DFT results

* Ga2AlB2P5 (R3m), R3m configuration, 29% heteroatomic pairs: PET-OMAD-S (machine-learned potential) formation energy -0.21 eV per atom
* Ti3Ru2Fe (P4/mmm): MACE-MPA-0 (machine-learned potential) formation energy -0.63 eV per atom
* CuHgInTe3 (Cm): PBEsol formation energy -0.19 eV per atom
* Ni2CuSn (P4/mmm): r2SCAN formation energy -0.07 eV per atom